Calculated properties

Ta on Hf's site next to interstitial H in HfZrO4 [Pc] (polar orthorhombic phase, Hf and Zr in alternate (001) planes, charge -1, spin 1/2, about C1 symmetry, nucleus: H with 1 Ta at 1.82 Å, 1 Zr at 2.02 Å and 1 Hf at 2.44 Å, part of the defect, 1.82 Å from the atom with the most spin) was studied in HSE06 hybrid DFT, where its isotropic ¹H hyperfine coupling a equals -24.9 MHz, its axial ¹H hyperfine coupling b (A∥ = a + 2b) equals 7.83 MHz, its net spin on the atom (in its Voronoi cell) equals 0.047 electrons, its net s spin on the atom (in its PAW sphere) equals -0.006 electrons and its net p spin on the atom (in its PAW sphere) equals 0.001 electrons.

Mg on Al's site in AuAl2 [Fm-3m] (rich limits set by the pure elements or spontaneous vacancies, ignoring other compounds) was studied in RPBE on r²SCAN geometries (remark: not checked against measurements), where its solution energy (Au-rich, Mg from bulk Mg) equals -0.66 eV and its solution energy (Al-rich, Mg from bulk Mg) equals -0.03 eV.

Y diffusion via vacancies in titanium silicocarbide [#194] (occupying the Si lattice site, associated with a missing Si atom) was studied in r2SCAN meta-GGA (remark: not checked against measurements; activation energies built on it missed their lab check), where its migration barrier (within the (001) plane) equals 1.00 eV and its top of the highest hop in which the guest moves (above the lowest guest-vacancy pair) equals 1.00 eV.

Within LAK on r²SCAN geometries, an O atom (bonded to 4 Zn; 2.83 Å from the defect) at an O vacancy (charge +2; the missing O was bonded to 4 Zn; nearest metals Zn at 2.1 Å, Zn at 2.4 Å, Zn at 2.5 Å, Zn at 2.5 Å and Zn at 3.0 Å) in a-Ga-Zn-O (cation ratio Ga:Zn = 1:5) (remark: such values missed their lab check; a learned potential made the glass) is found to have a quadrupole coupling C_Q of ¹⁷O of 1.58 MHz.

An O atom (in C4O4W; bonded to C, and to Co of the surface) of the adsorbed product of the step W(CO)5* → W(CO)4* + CO* (earlier: W(CO)6 dissociates at its bond to CO) on bare Co(0001) (coverage 1.19 per nm²) was studied in r²SCAN+rVV10 (remark: the product may have lower forms), where its bond length O-C equals 1.21 Å, its bond length O-Co (to the surface) equals 2.13 Å and its height above the adsorbate-free surface's top heavy atom equals 2.1 Å.

Within rev-vdW-DF2//r²SCAN+rVV10, N/NiAl(110) with 13.0 N atoms nm⁻² adsorbed on the originally clean surface (A = 0.92 nm² per surface cell) (remark: a rebuilt layer, which a real surface needn't reach; its electronic state is in doubt; r2SCAN+rVV10 missed its lab check on level shifts; r2SCAN+rVV10's magnetism here may be an artefact) is found to have a change in work function from the unmodified surface of -0.59 eV.

Ge diffusion via vacancies in molybdenum mononitride [#62] (replacing molybdenum, paired with a molybdenum vacancy, with b < c < a) was studied in optB86b-vdW on r²SCAN geometries (remark: not checked against measurements; the perfect host can distort, which makes this less sure; a structure wasn't relaxed in its final electronic state), where its solute-vacancy binding energy (positive if they attract) equals 0.81 eV.

Sc on Zr's site next to interstitial H in monoclinic ZrO2 [P21/c] (charge -1, spin 1/2, about C1 symmetry, nucleus: Sc with 7 O at 2.09 to 2.23 Å and 1 H at 2.27 Å, part of the defect, 4.18 Å from the atom with the most spin) was studied in HSE06 hybrid DFT (remark: not checked against measurements; this charge is never the stable one), where its quadrupole coupling eQVzz/h of ⁴⁵Sc equals 5.84 MHz and its field-gradient asymmetry η equals 0.54.

One impact of a neutral 50 eV Ar atom on H-passivated 2×1 Si(100) surface with each dimer atom capped by a single H (incident at 55° from the normal, on a line that passes 1.07 Å from H 1.4 Å above the top and 1.85 Å from Si at the top, slab at 0 K, depths below the host's highest atom, negative above it) was studied in r²SCAN molecular dynamics (remark: one trajectory, not a mean), where its depth of the projectile (at 184.9 fs) equals -3.31 Å.

Within rev-vdW-DF2, SiH<sub>3</sub>CH<sub>3</sub>(a) → SiH<sub>2</sub>CH<sub>3</sub>(a) + H(a) on Si-terminated NiSi<sub>2</sub>(111) predosed to a coverage of 9.5 Cl atoms/nm² (lateral cell area: 1.15 nm²) (remark: not checked against measurements; the surface itself rearranges; the layer rearranges into a higher form than its reference, and a lower one may exist) is found to have a reaction energy (each species adsorbed separately) of 0.64 eV.

An Ag interstitial defect (Ag<sub>i</sub>) in ordered Ga<sub>0.875</sub>Al<sub>0.125</sub>As [#216] (atomically ordered alloy, each species in equilibrium with its pure elemental phase) was studied in HSE06 hybrid DFT (remark: a lower state may be missing; not checked against measurements), where its formation energy with Fermi level in mid gap equals 2.00 eV, its most stable charge with Fermi level in mid gap equals 1 e and its formation energy with Fermi level at valence band top (charge +1) equals 1.26 eV.

An In atom (neighbours O at 2.13, 2.17, 2.19, 2.20 and 2.37 Å; H at 1.91 Å; nearest metal Zn at 2.75 Å; 1.91 Å from the defect) at interstitial H (charge -1; as H on metal; nearest metals In at 1.9 Å, In at 1.9 Å, In at 3.2 Å, In at 3.2 Å and In at 3.5 Å) in a-In-Zn-O (cation ratio In:Zn = 5:1) was studied in r2SCAN meta-GGA (remark: not checked against measurements; a learned potential made the glass; usually not the lowest form at this charge; includes a lasting rearrangement of the glass; without the cell's charged background, about 0.2 eV higher per unit of positive charge; with the core hole its sign may differ), where its initial-state In 1s binding-energy shift (relative to its element's mean in the defect-free film) equals 0.25 eV and its initial-state In 1s binding-energy shift (relative to the same atom without the defect) equals 0.24 eV.

An ordered monolayer of the amine C6H7N (R-NH2 → RNH2*, R = phenyl) on clean Ti(0001) (packing density 4.49 molecules/nm², 2 per supercell) was studied in r²SCAN+rVV10 on rev-vdW-DF2 geometries (remark: not checked against measurements; r2SCAN+rVV10's magnetism here may be an artefact), where its work function of the uncoated surface equals 4.62 eV.

Within HSE06 on r²SCAN geometries, a Ga atom (bonded to 4 O at 1.81 to 1.85 Å) in amorphous Ga-Zn oxide (Ga:Zn = 2:1) (defect-free, quenched sample 5) (remark: such values missed their lab check; a learned potential made the glass) is found to have a quadrupole coupling C_Q of ⁷¹Ga of 6.5 MHz.

Within HSE06-D3(BJ)//r²SCAN+rVV10, the reaction C2H5* + H* → C2H6(g) (recombinative desorption) at two bonded surface atoms (Ga-C2H5 and P-H) on otherwise clean GaP(110) (1.25 nm² cell) (remark: not checked against measurements) is found to have a reaction energy (to the separated products) of 0.26 eV, a reaction energy (to the adsorbed products, before desorption) of -0.09 eV and a desorption energy of the gaseous product of 0.35 eV.

Within harmonic transition-state theory on rev-vdW-DF2, the reaction CH3CH2I* → C2H5* + I* on Ru(0001) precovered with 1.3 PhEt per nm² (1.59 nm² cell, PhEt: ethylbenzene) (remark: this method missed its lab check on clean surfaces' barriers) is found to have a log10 of the forward rate constant in s⁻¹ (200 °C) of 10.0, a log10 of the forward rate constant in s⁻¹ (300 °C) of 10.6, a log10 of the forward rate constant in s⁻¹ (400 °C) of 11.0 and a log10 of the backward rate constant in s⁻¹ (300 °C, per site at unit coverages) of -2.3.

Within HSE06-D3(BJ)//r²SCAN+rVV10, the etch step (*Ge)(*GeH)(*Si)Si(OH) + HCl(g) → (*GeH)(*Si)SiCl(OH) + *GeH (HCl breaking the Si-Ge back bond) on Si<sub>0.5</sub>Ge<sub>0.5</sub>(100) fully covered by OH–Si–Ge–H dimers, with the adsorbates on alternating sides of the row (silicon atom with starting bonds of 1.66 Å to oxygen, 2.36 Å to silicon and 2.39 and 2.47 Å to germanium, losing the 2.39 Å bond, 1.22 nm² simulation cell) (remark: its k-points omit Γ, so the gap may be too wide; one random arrangement of the alloy) is found to have a theoretical gap of the thin slab with its surface states (before the step) of 1.89 eV, a highest occupied level of the slab (before the step, relative to vacuum) of -4.99 eV, a lowest unoccupied level of the slab (before the step, relative to vacuum) of -3.10 eV, a theoretical gap of the thin slab with its surface states (after the step, with any gaseous product gone) of 2.04 eV, a highest occupied level of the slab (after the step, with any gaseous product gone, relative to vacuum) of -5.16 eV and a lowest unoccupied level of the slab (after the step, with any gaseous product gone, relative to vacuum) of -3.11 eV.

P on a Ru site at the Σ7 (321)[-111] symmetric tilt grain boundary of CsCl-structured RuAl (areal solute density 1/1.00 nm⁻²) was studied in DFT (PBEsol) (remark: not checked against measurements), where its Rice-Wang change in the work of separation per solute atom (negative if embrittling) (solute at its most stable site on either fracture surface) equals -1.66 eV.

Within r²SCAN+rVV10, the polar Pca2₁ phase of HfO<sub>2</sub> with 12.5 cat.% Tm and compensating vacancies on 3.12% of O sites (zero stress, single Hf<sub>28</sub>Tm<sub>4</sub>O<sub>62</sub> SQS, lowest-energy unconstrained switching path found, 32 f.u. reversed) (remark: 4f levels left out) is found to have a volume per cation site (at the transition state) of 33.68 Å³ and a theoretical band gap (at the transition state) of 4.53 eV.

Within HSE06 on r²SCAN geometries, an H atom (neighbours In at 1.86 Å (which has 4 O), In at 1.94 Å (4 O); nearest O at 2.80 and 2.86 Å) at an O vacancy holding one H (charge -1; as H on metal; the missing O was bonded to 4 In; nearest metals In at 2.0 Å, In at 2.4 Å, Zn at 2.6 Å, In at 2.8 Å and In at 2.8 Å) in amorphous In-Ga-Zn-O (In:Ga:Zn = 10:1:1) (remark: such values missed their lab check, which had only other elements; a learned potential made the glass; it may ionize in a larger cell; metals trap two of the electrons, and in HSE06 such forms are almost never as stable as charge +1; includes a lasting rearrangement of the glass) is found to have a quadrupole coupling C_Q of ²H of 0.069 MHz and a field-gradient asymmetry η of 0.13.

Within binary-encounter-Bethe (BEB) theory on G0W0 levels//ωB97X-D3(BJ), gaseous IrCp(C2H4)(CO) (name: carbonyl(cyclopentadienyl)(ethylene)iridium) (remark: not checked against measurements) is found to have a total electron-impact ionization cross section at 8 eV of 0.0984 Å², a total electron-impact ionization cross section at 10 eV of 1.09 Å², a total electron-impact ionization cross section at 12 eV of 2.79 Å², a total electron-impact ionization cross section at 15 eV of 5.78 Å², a total electron-impact ionization cross section at 20 eV of 11.7 Å² and a total electron-impact ionization cross section at 30 eV of 20.2 Å².

P on Si's site near the interface of SiO2 on Si(001) (model 3) (1.5 Å into the amorphous SiO2 from interface 2, at a site bonded to 4 O) was studied in HSE06 hybrid DFT (remark: one site in one model; one charge is only metastable; includes a wider rearrangement of the stack; this method missed its lab check), where its transition level above valence band of Si (+1/0) equals 1.53 eV, its transition level below conduction band of Si (+1/0) equals -0.41 eV, its transition level above valence band of amorphous SiO2 (+1/0) equals 5.59 eV and its transition level below conduction band of amorphous SiO2 (+1/0) equals 1.88 eV.

Reacted SiH3 (split into SiH (on N and Ta) and 2 × H (on Ta)) on bare cubic TaN(100), distorted (coverage 0.65 per nm²) was studied in r²SCAN on r²SCAN+rVV10 geometries (remark: the thin slab distorts; the surface is metastable, as it has a lower form; other products may be lower), where its work function with the adsorbate equals 3.73 eV.

The reaction NH2* + H2S → SH* + NH3 (surface group's replacement) on amorphous Si2N2O with 1.7 NH2, 3.4 OH and 3.4 NH per nm² (lateral cell size 1.18 nm²) was studied in HSE06-D3(BJ)//r²SCAN+rVV10 (remark: not checked against measurements; its edge-sharing tetrahedra may be unusually reactive; one patch of a glass that a learned potential made), where its reaction energy (from the separated reactants to the separated products) equals -0.08 eV.